compound & space group & case & theory & remark & result \\
\hline
Nb2Ru4LiIn & P4/mmm & - & revTPSS & doubtful: it includes the strain energy of another functional's geometry & NbRu$_2$Li–NbRu$_2$In mixing energy (Fm$\bar{3}$m endmembers as reference) 31.91 meV/atom \\
cinnabar mercuric telluride & - & magnesium dopant on a mercury site, 1 out of 12 & r²SCAN & - & substitution energy E$_{sub}$ -1.43 eV \\